DFT results

Within r²SCAN, rhombohedral In7PAs6 [R3m] (at a pressure of 2 GPa) is found to have a lattice constant a of 4.254 Å, a lattice constant c of 72.94 Å, a density of 5.596 g/cm³, a mean distance to the nearest neighbour of 2.598 Å, a shortest distance from As to its first shell of neighbours of 2.610 Å and a longest distance from As to its first shell of neighbours of 2.618 Å. Within HSE06, tetragonal BeCN2 [I-4m2] (at a pressure of 5 GPa) is found to have a lattice constant a of 2.919 Å, a lattice constant c of 8.521 Å, a density of 2.243 g/cm³, a mean distance to the nearest neighbour of 1.342 Å, a shortest distance from Be to its first shell of neighbours of 1.723 Å and a longest distance from Be to its first shell of neighbours of 1.723 Å. Within HSE06, Sr2Se3 [I41md] is found to have a lattice constant a of 5.966 Å, a lattice constant c of 15.98 Å, a density of 4.812 g/cm³, a mean distance to the nearest neighbour of 2.804 Å, a shortest distance from Se to its first shell of neighbours of 2.383 Å and a longest distance from Se to its first shell of neighbours of 3.236 Å. Within r²SCAN, rhombohedral GaCo3Sc2 [R-3m] (ε_[1-100] = -1%, uniaxial) is found to have a lattice constant a of 4.971 Å, a lattice constant c of 11.54 Å, a density of 6.747 g/cm³, a mean distance to the nearest neighbour of 2.533 Å, a shortest distance from Ga to its first shell of neighbours of 2.402 Å and a longest distance from Ga to its first shell of neighbours of 2.402 Å. Within r²SCAN, tetragonal InMgCa [P4/nmm] (at a pressure of 4 GPa) is found to have a lattice constant a of 4.349 Å, a lattice constant c of 8.087 Å, a density of 3.891 g/cm³, a mean distance to the nearest neighbour of 3.029 Å, a shortest distance from Ca to its first shell of neighbours of 3.187 Å and a longest distance from Ca to its first shell of neighbours of 3.914 Å. monoclinic ordered Cs0.4Li0.6At [C2/m] ((100) in-plane biaxial strain of +2.4%) was studied in HSE06, where its lattice constant a equals 16.95 Å, its lattice constant b equals 4.980 Å, its lattice constant c equals 11.60 Å, its density equals 5.025 g/cm³, its mean distance to the nearest neighbour equals 3.102 Å and its shortest distance from At to its first shell of neighbours equals 2.810 Å. cubic NiAu [Pm-3m] was studied in r²SCAN, where its lattice constant a equals 3.029 Å, its density equals 15.27 g/cm³ and its mean distance to the nearest neighbour equals 2.623 Å. Within r²SCAN, hexagonal TaNaSe2 [P-6m2] is found to have a lattice constant a of 3.535 Å, a lattice constant c of 7.510 Å, a density of 7.394 g/cm³ and a mean distance to the nearest neighbour of 2.700 Å.